DFT results

Formula	Symmetry	Functional	Result
AcMgZn2In	I-4m2	r2SCAN	abs(CQ) for In 70.9 MHz; highest nuclear quadrupole resonance frequency of indium 11.8 MHz
hexagonal CaY₂Au₆	P6/mmm	r2SCAN	G 13.0 GPa; tensile modulus 37.3 GPa; Poisson's ratio ν 0.43; volumetric mass density 11.8 g/cm^3; bulk modulus B 77.2 GPa; universal elastic anisotropy index 6.9
CaCu2BS4	I-42m	r2SCAN	ε2 at 3 eV excluding the intraband (Drude) term 0.96; ε2 at 5 eV excluding the intraband (Drude) term 7.0
PbFe2(P2O7)2	P-1	r²SCAN+U shifted to the HSE06 gap	direct absorption edge (α = 1 μm⁻¹) 3.86 eV; computed blueshift of the absorption onset from the bandgap 0.13 eV; direct absorption edge (α = 10 μm⁻¹) 4.04 eV; linear absorption coefficient (direct transitions, 589 nm) 0.00 per μm; limiting efficiency of a 0.5-micrometre-thick solar cell based on the direct absorption spectrum 0.2 %
BaNiIrCu	R3m	r2SCAN	product of resistivity and electron mean free path along the least favourable axis 125 ×10⁻¹⁶ Ω m²
hexagonal La₃RhGa₃Ge₂	P6̄2m	r2SCAN	distance between the nearest rhodium and gallium atoms 2.72 angstrom; distance between the nearest gallium and germanium atoms 2.94 angstrom; distance between the nearest lanthanum and rhodium atoms 2.96 angstrom
nordenskiöldine (CaSn(BO₃)₂)	-	GW (G0W0 from r²SCAN)	computed band-gap energy 7.03 eV
MgZrIrIn	F-43m	r2SCAN	density of states effective mass for electrons 2.3 m₀; conduction band effective density of states Nc at room temperature 8.8e+19 per cm³; CB1–CB2 separation 0.87 eV; hole eff. mass 0.72 m₀; valence-band density-of-states effective mass 2.9 m₀; 300 K effective density of valence-band states NV 1.2e+20 per cm³
C5H5ClN2	P21/c	r²SCAN+rVV10	mean atoms-in-molecules (AIM) basin volume for C 9.9 Å^3; mean atoms-in-molecules (AIM) basin volume for H 5.2 Å^3; mean atoms-in-molecules (AIM) basin volume for N 16.6 Å^3; mean atoms-in-molecules (AIM) basin volume for Cl 28.4 Å^3
orthorhombic Pd₃Cu₂As	Cmmm	r2SCAN	average imaginary part of the interband relative permittivity (800–2500 nm) 49
orthorhombic Tl₂PdSe₂	Pbam	HSE06	computed smallest direct band-gap energy Eg,dir 0.85 eV; bandgap calculated with spin–orbit coupling (SOC) 0.11 eV; computed direct band gap with SOC 0.77 eV
orthorhombic Na₃(CO₃)₂	Pnnm	HSE06	largest absolute integrated magnetization in any O atomic sphere 0.11 Bohr magnetons